Calculated properties

La3Cu2Sn2 [Immm], (100) surface, 4.4 Å film by LDA (remark: doubtful) => work function Φ 2.81 eV
Ir3Zn [I4/mmm, no. 139], Ga at the Zn position, 1 in every 8 substituted by r²SCAN => electronic DOS in a window of about ±0.4 eV centered on the Fermi energy 0.550 states/eV per atom
Sc8As4S3 [C2/m, no. 12], Ti at the Sc position (next to 2 As and 3 S), 1 in every 16 substituted by r²SCAN => electronic DOS in a window of about ±0.4 eV centered on the Fermi energy 0.431 states/eV per atom
ordered HfAs0.5P0.5 [P63/mmc, no. 194] by PET-MAD-S 1.6 (machine-learned potential) => wavenumber of the lowest-lying optical phonon at the Brillouin zone centre (negative if imaginary) 76.82 cm^-1
Cu4InSn2Bi [Pmm2, no. 25] by PBEsol => electronic DOS in a window of about ±0.4 eV centered on the Fermi energy 0.333 states/eV per atom, shear modulus (VRH average) 36.07 GPa, E_Hill 95.17 GPa, highest Γ-point phonon frequency of the simulation cell 233.6 cm^-1, energy relative to the composition-weighted average of Cu4Sn3Bi and Cu4In3Bi in their Pmm2 forms -9.510 meV atom⁻¹, Poisson's ratio (Hill) 0.319
Zr2Ti2NbN5 [R3m, no. 160], neutral Zr-site vacancy (site 2 of 2), 40-atom host supercell, chemical potentials taken from the elemental phases by HSE06 (remark: doubtful: it includes the strain energy of another functional's geometry) => defect formation enthalpy ΔH_f 2.49 eV
CaMg2Rh [Pnma], Mn substituting for Mg, 1 in 16 by r²SCAN => electronic DOS in a window of about ±0.4 eV centered on the Fermi energy 0.464 states/eV per atom, spin polarisation of the electronic states near the Fermi level -2.95 %, total magnetic moment per cell 4.263 μ_B, maximum local spin moment 4.207 μ_B
CuAl4 [I4/mmm], Ge substituting for Al (next to 8 Al and 4 Cu), 25% Ge by PBEsol => electronic DOS in a window of about ±0.4 eV centered on the Fermi energy 0.394 states/eV per atom